r2SCAN+D4 predicts that Cd2Zn2S3Te [R3m] has a volume of 24.2 Å³/atom.